Calculations on monoclinic ordered La2Br2.5Cl0.5 [C2/m] with r²SCAN+rVV10 yield a reflectance at a wavelength of 450 nm of 21 %, a reflectance at a wavelength of 550 nm of 33 %, a reflectance at a wavelength of 633 nm of 44 % and a reflectance at a wavelength of 650 nm of 46 %.
With r2SCAN, we obtain for tetragonal ZnTiHf [P4/nmm] a position of the reflectivity dip of 480 nm and a reflectance at the local minimum of the reflection spectrum of 51 %.
Calculations on Co7Sb2O12 [C2] with r²SCAN+U yield an electron density-of-states effective mass of 0.34 m_0, an effective density of states at the conduction band edge at 300 K of 5e+18 cm⁻³, a separation between the lowest conduction band and the next one of the same spin of 0.55 eV, an E_CBM(opposite spin) − E_CBM of 0.01 eV, an effective mass of holes of 3.9 m_0 and an effective hole mass for density of states calculations of 3.3 m_0.
With r²SCAN+U, we obtain for hexagonal NpRb2Si3O9 [P63/m] a mean atomic volume of 15.9 Å³ per atom.
Calculations on orthorhombic YBaSi4 [Pbam] with r2SCAN yield a modulus of elasticity in shear of 29.0 GPa, an E of 75.6 GPa, a Poisson ratio (ν) of 0.30, a density of 4.09 g/cm3, a bulk modulus of 64.1 GPa and a universal anisotropy index (5G_V/G_R + K_V/K_R − 6) of 2.3.
Calculations on hexagonal ZnPa2Si3 [P-6m2] with r2SCAN yield a perceptual lightness L* of 75, a CIE 1976 a* coordinate of 0.00, a colour coordinate b* of -2 and a chroma (C*_ab) of 2.
Calculations on C7H10N2O2 [P-1] with r²SCAN+rVV10 yield a ΔE(VB1–VB2) of 0.00 eV.
Calculations on monoclinic MnCa2Ge2 [C2/m] with r2SCAN yield an elastic modulus c46 of 4.4 GPa.